With ωB97M-V/C-PCM//B3LYP-D4, we obtain for the aqueous Si(OH)2F-OSiH3 + HF reaction (Si–O cleavage, SiO2 cluster model) (microsolvated by 3 extra waters, 1 mol/L etchant, associative route) (remark: this method missed its lab check; in ωB97M-V/SMD it lies below a neighboring minimum, so is no barrier from that side) a relative Gibbs energy of TS2 (hydrogen transfer, 25 °C, separated reactants as zero) of 36.0 kJ/mol.

Calculations on a Si dangling bond (backed by three Si, a centre of the Pb family) near the interface of SiO2 on Si(111) (0.8 Å into the Si from interface 2) with r²SCAN (remark: one site in one model; shallow levels aren't counted) yield a stable charge state at the Si VBM of 0.00 e and an equilibrium charge state at EF = EC in Si of -1 e.

With r²SCAN+rVV10, we obtain for the etch step HCl(g) → Cl (on 1 Ga) + H (on 1 N) (HCl splitting its H-Cl bond, starting over Ga and N) on pristine GaN(10-10) (0.99 nm² slab model) (remark: not checked against measurements) a ΔE_rxn from isolated reactants to product of -3.16 eV.

With optB88-vdW//PBE0-D3(BJ), we obtain for the gas-phase reaction CH3CH(CH3)NCH2 → CH3CHCH2 + CH2NH (remark: not checked against measurements) a ΔH_rxn at 298 K of 89.7 kJ/mol.

With r²SCAN+rVV10//rev-vdW-DF2, we obtain for CO2* dissociation to CO* + O* on O/Ir(111) with an initial coverage of 9.7 O atoms/nm² (lateral cell area: 1.03 nm²) (remark: the same calculation in rev-vdW-DF2 missed its lab check on clean surfaces' barriers; the layer rearranges into a higher form than its reference, and a lower one may exist; the search may have missed a lower arrangement of the layer) an activation energy (Ea) relative to the adsorbed reactant state of 1.77 eV, a reverse reaction barrier with respect to separately adsorbed products of 0.98 eV, an ETS relative to the gas-phase reactant of 1.47 eV and a ΔΔE_TS (covered − clean, each vs. gas phase) of 1.31 eV.

Calculations on the gas-phase reaction TeBr2 + H2O → TeBr(OH) + HBr with transition-state theory on CCSD(T)//PBE0-D3(BJ) (remark: not checked against measurements; the barrier from the reactants' complex may be much higher) yield a log10 of the pseudo-first-order rate constant in s⁻¹ at 100 Pa of co-reactant and 200 °C of -5.8, a log10 of the pseudo-first-order rate constant in s⁻¹ at 100 Pa of co-reactant and 300 °C of -4.4 and a log10 of the pseudo-first-order rate constant in s⁻¹ at 100 Pa of co-reactant and 400 °C of -3.3.

With B2GP-PLYP-D3(BJ)//ωB97X-D3(BJ), we obtain for the gas-phase electron-impact dissociative ionization e + RuH2(PF3)3 → RuH(PF3)3⁺ + H + 2e (remark: not checked against measurements) a thermochemical threshold at 0 K of 10.34 eV.

With PBEsol on r²SCAN geometries, we obtain for cobalt replacing gold at the intrinsic stacking fault on the (111) plane in Au (Fm-3m, cubic) (remark: not checked against measurements) a segregation energy at the site closest to the fault plane (negative = bound) of 0.086 eV and a segregation energy at the lowest-energy site near the fault (negative = bound) of 0.006 eV.

With transition-state theory on HSE06-D3(BJ)//r²SCAN+rVV10, we obtain for the reaction C3H9OSi* + H* → C3H10OSi at a full inhibitor layer of hexamethyldisilazane (bound by SiMe3(NHSiMe3) + H* → SiC3H9* + SiC3H11N; 2.5 per nm²) on non-crystalline HfO2 with 6.7 surface OH groups per square nanometer (slab cell with a surface area of 1.19 nm²) (remark: r2SCAN+rVV10 missed its lab check on layers' densities and losses; one patch of a glass that a learned potential made) a log10 of the net rate per site in s⁻¹ at 150 °C, for this reaction in the absence of competing ones of -8.2, a log10 of the net rate per site in s⁻¹ at 250 °C, for this reaction in the absence of competing ones of -3.2, a log10 of the net rate per site in s⁻¹ at 350 °C, for this reaction in the absence of competing ones of 0.2 and a log10 of the net rate per site in s⁻¹ at 450 °C, for this reaction in the absence of competing ones of 2.6.

With r²SCAN molecular dynamics, we obtain for the recoil ejection of F from the surface of hydrogen-terminated silicon (100)-(2×1) with singly capped dimer atoms, modified by adding 1.7 × 10¹⁴ cm⁻² of HF (individual trajectory of fluorine recoiling perpendicularly outward from 0.13 Å below the slab's highest atom, initial kinetic energy 7.781 eV, 1 F–Si bond to the surface, 0 K, 1.18 nm² cell) a force on F at 6.26 fs (positive back toward the surface) of 3.75 eV/Å, a force on F at 13.45 fs (positive back toward the surface) of 3.25 eV/Å, a force on F at 20.51 fs (positive back toward the surface) of 2.62 eV/Å, a force on F at 31.01 fs (positive back toward the surface) of 1.99 eV/Å, a force on F at 43.01 fs (positive back toward the surface) of 1.04 eV/Å and a force on F at 58.01 fs (positive back toward the surface) of 0.47 eV/Å.

With LAK, we obtain for ScPt2Si (Cmcm, orthorhombic) (r2SCAN cell and atomic positions, with b > c > a) a ballistic-limit conductance per cross-sectional area, current crossing the (111) plane of 0.417 ×10¹⁵ S/m².

With optB88-vdW//rev-vdW-DF2, we obtain for HCOO(ads) on F-precovered Mo(110) with an F areal density of 10.7 × 10^14 cm⁻² (lateral cell area: 1.12 nm²) (remark: the same calculation in rev-vdW-DF2 missed its lab check on clean surfaces; the layer rearranges into a higher form than its reference, and a lower one may exist; the layer has a lower arrangement that the search missed) a formation energy relative to H2O(g), CH4(g) and H2(g) of 0.03 eV and a change in E_ads with respect to the pristine surface (positive = less strongly bound) of 0.29 eV.

Calculations on (Mg, Hf)-codoped w-AlN with Mg on 25% and Hf on 25% of cation sites (0 GPa, Al24Mg12Hf12N48 quasirandom supercell, single configuration, one polar domain) with r²SCAN+rVV10 (remark: not checked against measurements) yield an e33 of 3.27 C/m2, an e31 of -0.73 C/m2, an e15 of -0.25 C/m2 and a substrate-clamped piezoelectric coefficient (e31,f) of -3.42 C/m2.

Calculations on SiCl4* on Ni/Si-terminated NiSi(111) with Si* preadsorbed at 2.6 nm⁻² (lateral cell area: 1.16 nm²) with r²SCAN+rVV10//rev-vdW-DF2 (remark: the same calculation in rev-vdW-DF2 missed its lab check on clean surfaces) yield a chemisorption or physisorption energy (negative if bound) of -0.43 eV and a change in E_ads with respect to the pristine surface (positive = less strongly bound) of 0.01 eV.

Calculations on an O atom (bonded to 2 Ga and 1 Zn; 2.68 Å from the defect) at an O vacancy (charge +2; the missing O was bonded to 2 Ga and 1 Zn; nearest metals Ga at 1.6 Å, Zn at 1.9 Å, Zn at 2.5 Å, Ga at 2.8 Å and Zn at 3.1 Å) in InGaZnO4 (amorphous) with LAK on r²SCAN geometries (remark: such values missed their lab check; a learned potential made the glass; includes a lasting rearrangement of the glass) yield a ¹⁷O quadrupolar coupling constant C_Q of 4.32 MHz.

With r²SCAN+rVV10 with HSE06 band edges, we obtain for a Re dopant on an In site in cubic InAs (F-43m, cubic) (optimal growth conditions for doping, Re at 0 eV and In at -0.55 eV on a chemical-potential scale where the pure elements are 0) (remark: the defect may not keep this charge in a larger cell; not checked against measurements) a formation energy E_f of the defect with charge +3 for a Fermi level at the top of the valence band of 2.70 eV.